{"formula": "hydroxylated anatase TiO2(001), with 4.7 terminal OH per nm²", "case": "N atom (bonded to 3 H, and to Ti of the surface) of intact adsorbed NH3, coverage 0.78 per nm²", "xc": "r2SCAN ΔSCF on r2SCAN+rVV10 geometries", "remark": "the real surface's full reconstruction is left out; at best metastable, as a reacted form is lower", "N 1s core-level binding energy (CLBE, from the surface's pre-adsorption vacuum level, aligned to one measured peak) [eV]": 405.87}
{"formula": "cubic boron monoarsenide", "case": "boron-site barium, with the pure elements as reservoirs", "xc": "r2SCAN with HSE06 band edges", "remark": "not converged with the cell's size; not checked against measurements", "ΔH_f (E_F = E_VBM + E_g/2) [eV]": 7.27, "ground-state defect charge for E_F − E_V = E_g/2 [e]": 0.00}
{"formula": "polar o-Hf₀.₅Zr₀.₅O₂ co-doped on the cation sublattice with Al (6.25%) and Ta (6.25%)", "case": "clamped to the polar phase's (001) plane at -2% biaxial strain, in its own lowest orientation, one quasi-random Hf14Zr14Al2Ta2O64 cell", "xc": "r2SCAN+rVV10", "remark": "not checked against measurements", "energy relative to the polar orthorhombic Pca2_1 film [meV per formula unit]": -13.8}
{"formula": "amorphous Ga-Zn oxide (Ga:Zn = 1:2)", "case": "Zn atom (neighbours O at 1.85, 1.90, 2.03 and 2.31 Å; nearest metal Zn at 2.82 Å; 2.3 Å from the defect) at an O vacancy (charge +2; the missing O was bonded to 1 Ga and 2 Zn; nearest metals Zn at 2.3 Å, Zn at 2.6 Å, Ga at 2.9 Å, Zn at 3.1 Å and Zn at 3.1 Å)", "xc": "LAK on r2SCAN geometries", "remark": "such values missed their lab check; a learned potential made the glass; the sign means little, as η is near 1", "⁶⁷Zn quadrupolar coupling constant C_Q [MHz]": 39.4, "quadrupole asymmetry parameter η": 0.96}
{"formula": "W at the Σ3 (112)[1-10] symmetric tilt grain boundary in fcc Cu", "case": "substituting for Cu, 1.6 solute atoms per nm²", "xc": "LAK + Landauer transport", "remark": "the same calculation in r2SCAN missed its lab check on pure metals' clean boundaries; may not be converged", "increase in resistance-area product over the clean boundary [fΩ m²]": 0.579, "area-specific resistance [fΩ m²]": 0.688, "average probability of electron reflection [%]": 43.6, "conductance per area from the Landauer formula [×10¹⁵ S/m²]": 0.6333}
{"formula": "Cu_In near the a-HfO₂/a-In₃GaZn₂O₈ interface", "case": "0.6 Å into the amorphous In3GaZn2O8 from interface 2, at a site bonded to 6 O, Fermi level at the VBM of amorphous In3GaZn2O8, against fcc Cu and tetragonal In", "xc": "HISS", "remark": "one site in one model; a hybrid's energy for a metal is a doubtful reference; not checked against measurements", "formation energy for a defect charge of -1 [eV]": 5.56, "formation energy for a defect charge of -2 [eV]": 9.61}
{"formula": "amorphous In₂O₃ (a-In₂O₃)", "case": "O atom (bonded to 3 In; 2.71 Å from the defect) at an O vacancy (charge 0; the missing O was bonded to 4 In; nearest metals In at 2.0 Å, In at 2.2 Å, In at 2.5 Å, In at 2.5 Å and In at 3.4 Å)", "xc": "DFT (r2SCAN)", "remark": "such values missed their lab check; a learned potential made the glass; it may ionize in a larger cell", "electric quadrupole coupling constant C_Q of the O-17 nucleus [MHz]": 4.59, "quadrupole asymmetry parameter η": 0.46}
{"formula": "4H-carborundum", "sg": "P6₃mc", "case": "defect pair of silicon-site aluminum and carbon-site boron, 4H polytype, charge 0, on the C site with 4 Si at 1.89 Å and the Si site with 4 C at 1.89 to 1.90 Å, atom: B with 3 Si at 1.92 to 1.93 Å and 1 Al at 2.30 Å, part of the defect", "xc": "DFT (r2SCAN)", "B Bader charge q (ground state) [e]": -2.11}
{"formula": "amorphous ZrO2 on amorphous Al2O3", "case": "O atom (bonded to 3 Zr at 2.06 to 2.15 Å; 2.4 Å from the defect's centre; 1.2 Å into the amorphous ZrO2 from the interface) at an O vacancy (charge 0; 0.9 Å into the amorphous Al2O3 from the interface) in a stack", "xc": "HSE06 ΔSCF", "remark": "atoms' shifts narrowly missed their lab check; one small model of the interface; includes a wider rearrangement of the stack", "defect-induced shift in the O 1s binding energy of the same atom [eV]": 0.53}
{"formula": "Si0.5Ge0.5(100)-(2×1), with one H on each dimer atom, then modified (added O: 0.8 per nm²)", "case": "recoil ejection of SiH from the surface, kick along the outward normal to the group SiH as a whole, which has 1 Si-Si, 1 Si-Ge and 1 Si-O bonds to the surface and whose Si lies 1.38 Å below the highest atom, 1.22 nm² cell at 0 K", "xc": "DFT (r2SCAN)", "remark": "not checked against measurements", "energy required to fully detach neutral SiH without re-optimisation of either fragment [eV]": 8.25}
{"formula": "As dangling bond with three Ga back bonds close to the interface of HfO₂ on (110) GaAs", "case": "1.3 Å into the GaAs from interface 1, the upper (110) face of GaAs against HfO2, total charge +1, reaction: As-H + H in a bond of the channel → bare As + H2", "xc": "r2SCAN + transition-state theory with a kT/h prefactor", "remark": "one path at one site in one model; the bonds that change differ from those named; not checked against measurements", "log10 k_f (k_f in s⁻¹, ZPE-corrected) at 125 °C": -6.8, "log10 k_f (k_f in s⁻¹, ZPE-corrected) at 400 °C": 1.5}
{"formula": "amorphous HfO2 on monolayer WSe2", "case": "Hf atom (bonded to 7 O at 2.05 to 2.50 Å and 1 Cl at 2.38 Å; bonded to the added Cl; 2.8 Å into the amorphous HfO2 from the interface) at an O dangling bond (backed by one Hf) with Cl in place of the O (charge 0; 1.2 Å into the amorphous HfO2 from the interface) in a stack", "xc": "HSE06 ΔSCF on HSE06+D3(BJ) geometries", "remark": "atoms' shifts narrowly missed their lab check; one small model of the interface; the frozen core made Hf's shifts 21% too large in test molecules", "Hf 4f binding energy shift relative to the average inside the defect-free amorphous HfO₂ [eV]": 0.04}
{"formula": "ordered Hf₀.₅Zr₀.₅O₂", "sg": "Pc", "case": "hafnium-site chromium, polar orthorhombic phase, Hf and Zr in alternate (001) planes, charge -2, spin 2, about C1 symmetry, nucleus: Zr with 7 O at 2.05 to 2.24 Å, 3.39 Å from the atom with the most spin", "xc": "r2SCAN on HSE06 geometries", "remark": "not checked against measurements", "quadrupolar coupling constant of ⁹¹Zr [MHz]": -20.4}
{"formula": "TiSi2", "sg": "Fddd", "case": "Sc migration by the vacancy mechanism, on Ti's site, paired with a vacancy of Ti, axes a < b < c", "xc": "DFT (r2SCAN)", "scandium Bader net charge in the minimum-energy state [e]": 1.39, "magnetic moment of the scandium atom in the minimum-energy configuration [μB]": 0, "defect relaxation volume in the ground state [Å3]": 3.6, "closest Sc-Si contact in the lowest-energy structure [Å]": 2.60, "closest Sc-Ti contact in the lowest-energy structure [Å]": 3.17}
{"formula": "vacant Si site near the boundary between SiO₂ and a Si(111) substrate", "case": "3.8 Å into the Si from interface 2, at a site bonded to 4 Si, Fermi level at the VBM of Si, against Si", "xc": "DFT (r2SCAN)", "remark": "one site in one model; a nearby site is lower; a lower state of another sort isn't counted; includes a wider rearrangement of the stack; the defect moves or rebonds away from this site; not checked against measurements", "formation energy for a defect charge of 0 [eV]": 3.68}
{"formula": "monolayer WSe₂", "case": "one impact of a neutral 5 eV H atom, incident along the normal, aimed at a point 0.1 Å from the highest W atom, on a line that passes 1.84 Å from Se at the top and 1.87 Å from Se at the top, slab at 0 K, at the moment of the greatest force on the projectile", "xc": "DFT (r2SCAN)", "remark": "not checked against measurements; one trajectory, not a mean", "E_pot − E_pot(slab at rest, projectile at ∞) [eV]": 4.94}
{"formula": "NaCl-type MgO with 8 Zn substituted for Mg per 16 formula units", "case": "one quasi-random cell, stress-free, space group P1", "xc": "r2SCAN+rVV10", "remark": "not checked against measurements", "O weight at the valence band maximum (VBM)": 0.67, "Zn weight at the valence band maximum (VBM)": 0.33, "Zn-projected weight of the conduction band edge": 0.48, "O-projected weight of the conduction band edge": 0.42, "Mg-projected weight of the conduction band edge": 0.10}
{"formula": "LaCl₃(101̄0) slab", "case": "reaction La* + Cl* + CH3SH(g) → La(SCH3)* + HCl(g) at a top La atom (originally bonded to 8 Cl), 1.96 nm² cell", "xc": "RPBE//r2SCAN+rVV10", "remark": "not checked against measurements", "reaction energy of ligand uptake [eV]": 0.64}
{"formula": "near-interface oxygen vacancy in a-ZrO₂/a-SiO₂", "case": "1.4 Å into the amorphous SiO2 from interface 2, at a site bonded to 2 Si + 1 Zr", "xc": "DFT (r2SCAN)", "remark": "one site in one model; shallow levels aren't counted", "stable charge state at the VBM of amorphous ZrO₂ [e]": 2, "stable charge state at the CBM of amorphous ZrO₂ [e]": 0.00}
{"formula": "a shorted capacitor of polar (Pca21) ZrO2 (001) between N-ended ZrN(111) electrodes", "case": "8 cation planes thick, rock-salt ZrN strained to fit the film, single domain, polarization counted from cubic fluorite", "xc": "TASK on r2SCAN+rVV10 geometries", "remark": "not checked against measurements; the electrode is strained by up to 6.2%; an electrode reconstructed; an interface reacted", "E_z in the film (+z along the out-of-plane polarization) [MV/cm]": -4.2}
{"formula": "wurtzite-structure GaN containing 8.33 at.% calcium and 8.33 at.% tin relative to total cations", "case": "stress-free, one quasi-random Ga40Ca4Sn4N48 cell, lowest unconstrained path found for polarization reversal in 48 formula units", "xc": "DFT (PBEsol)", "remark": "not checked against measurements", "switching barrier E_b [meV per formula unit]": 91.7}
{"formula": "wurtzite aluminium nitride", "case": "defect pair of aluminum-site beryllium and aluminum-site titanium, charge +1, spin 1/2, about Cs symmetry, nucleus: Al with 4 N at 1.89 to 1.90 Å, 2.84 Å from the atom with the most spin", "xc": "r2SCAN on HSE06 geometries", "²⁷Al nuclear quadrupole coupling constant (NQCC) [MHz]": 1.49, "atomic spin population (Voronoi partitioning) [electrons]": -0.004}
{"formula": "ScI₃* dissociation to ScI₂* and I* on the Al/Sc-terminated Al₃Sc(111) surface at a preadsorbed H coverage of 10.3 nm⁻²", "case": "1.16 nm² cell", "xc": "rev-vdW-DF2", "remark": "this method missed its lab check on clean surfaces' barriers; the barrier may be too high, as the path starts above the reactants' lowest state; the saddle has no imaginary mode on a rigid slab", "activation barrier relative to the adsorbed reactant [eV]": 0.81, "saddle-point energy with respect to the gaseous reactant [eV]": -1.99, "change in apparent activation energy relative to the clean surface, both measured from the gas phase [eV]": 0.91}
{"formula": "single Rh adatom on α-cristobalite SiO2(101) with 4.9 NH2 per nm²", "case": "unreacted with the surface", "xc": "HSE06+D3(BJ)//r2SCAN+rVV10", "remark": "the same calculation in r2SCAN+rVV10 missed its lab check; the surface is metastable, as it has a lower form", "binding energy relative to the free atom (positive = bound) [eV]": 2.00}
{"formula": "amorphous oxide with a metal composition of In:Ga:Zn = 1:4:1", "case": "O atom (bonded to 2 Ga and 1 Zn at 1.84 to 1.93 Å), defect-free, quenched sample 4", "xc": "DFT (r2SCAN)", "remark": "such values missed their lab check; a learned potential made the glass", "electric quadrupole coupling constant C_Q of the O-17 nucleus [MHz]": 5.13, "quadrupole asymmetry parameter η": 0.35}
{"formula": "Al-doped ZnTe (F-43m, 5.6×10²⁰ cm⁻³, 3.12% of Zn sites substituted)", "case": "periodic array of neutral dopants, at the undoped r2SCAN+rVV10 lattice, no spin-orbit coupling", "xc": "LAK on r2SCAN geometries", "remark": "not checked against measurements", "free electrons per dopant": 1}
{"formula": "gas-phase protonolysis CuI + CH₃CH(CH₃)OH → Cu(CH₃CH(CH₃)O) + HI", "xc": "ωB97X-D3(BJ)", "change in entropy from reactants to products at 298 K and 1 bar [J/(mol K)]": -13.5, "ΔZPE of reaction [kJ mol⁻¹]": -16.3}
{"formula": "wurtzite GaN", "sg": "P63mc", "case": "Sc on Ga's site next to interstitial N, charge 0, spin 1/2, about C1 symmetry, nucleus: Ga with 4 N at 1.84 to 1.93 Å, 1.84 Å from the atom with the most spin", "xc": "PBEsol on HSE06 geometries", "remark": "the isotropic part lacks core polarization", "isotropic hf interaction constant a of ⁶⁹Ga [MHz]": -53.5, "axial hyperfine coupling constant b of ⁶⁹Ga (with A∥ = a + 2b) [MHz]": 1.75}
{"formula": "Si(110), with one H on each top Si atom", "case": "etch step (*Si)(*SiH)2Si• + PF5(g) → (*Si)(*SiH)2SiF + PF4(g) (the dangling bond taking F from PF5), 1.25 nm² cell", "xc": "RPBE//r2SCAN+rVV10", "remark": "r2SCAN+rVV10 missed its lab check on barriers; semilocal DFT tends to lower or remove radicals' barriers", "ΔE‡ relative to the adsorbed reactants [eV]": 0.53, "transition-state energy minus the sum of the isolated reactant energies [eV]": 0.90, "energy barrier for the back reaction from the adsorbed product complex [eV]": 1.24, "overall activation energy (maximum energy rise from any state to any later state, desorption included) [eV]": 0.90}
{"formula": "gaseous NiHF", "case": "name: fluorohydridonickel", "xc": "binary-encounter-Bethe (BEB) theory on G0W0 levels//ωB97X-D3(BJ)", "remark": "not checked against measurements", "k_ion (Maxwellian electrons, k_BT = 2 eV) [m³/s]": 5.3e-17, "k_ion (Maxwellian electrons, k_BT = 3 eV) [m³/s]": 5.8e-16, "k_ion (Maxwellian electrons, k_BT = 5 eV) [m³/s]": 4.7e-15, "k_ion (Maxwellian electrons, k_BT = 10 eV) [m³/s]": 2.8e-14}
{"formula": "splitting of chemisorbed HCl into chlorine and hydrogen adatoms on Mo(321) pre-covered by chlorine at 7.2 atoms/nm²", "case": "1.11 nm² cell", "xc": "harmonic transition-state theory on rev-vdW-DF2", "remark": "this method missed its lab check on clean surfaces' barriers; the saddle has no imaginary mode on a rigid slab; any barrier to entering the layer is left out; the saddle is mainly another motion than the bond's breaking", "log10 of the reactive sticking coefficient at 300 °C, neglecting site blocking by the layer": -0.3}
{"formula": "zinc-blende BP", "sg": "F-43m", "case": "Bi on B's site", "xc": "DFT (r2SCAN)", "minimum Bi–P interatomic distance in charge state +2 [Å]": 2.37, "bismuth displacement from the lattice site in the +2 charge state [Å]": 0.09, "minimum Bi–P interatomic distance in charge state +1 [Å]": 2.41, "bismuth displacement from the lattice site in the +1 charge state [Å]": 0.13, "minimum Bi–P interatomic distance in charge state 0 [Å]": 2.42, "bismuth displacement from the lattice site in the 0 charge state [Å]": 0.36}